Simulation summary

Crystal & Symmetry & Case & expt. & Method & Result \\
\hline
CrO$_3$ & Cmcm, #63 & - & CrO3 (Ama2): formation enthalpy -578 kJ/mol (298 K) & r²SCAN+rVV10 & formation energy -1.63 eV per atom \\
CsNaSb$_2$S$_4$ & P2/c, #13 & - & - & r²SCAN+rVV10 & formation energy -0.83 eV per atom \\
K$_2$Nb$_2$O$_5$ & P4/mmm, #123 & - & - & r2SCAN & density 4.49 g/cm³; cohesive energy 5.67 eV/atom; states at Fermi level 0.276 per eV per atom \\
ScAl2N3 & Cmc21 & - & - & r²SCAN, of the electrons alone, at long wavelengths & refractive index 2.241; birefringence 0.061 \\
Ti2W4Tc & Amm2 & - & - & r2SCAN & net magnetic moment 0.00 μB per atom \\
LuCdCCl & P-3m1, #164 & start: r²SCAN & - & GW (G₀W₀@r²SCAN) & computed band gap 2.25 eV \\
HfMoB$_2$ & Amm2, #38 & - & - & linear response in PBEsol & electron-phonon coupling λ 0.13 \\
MgPd5Se & P4/mmm & - & - & r2SCAN & net magnetic moment 0.00 μB per atom \\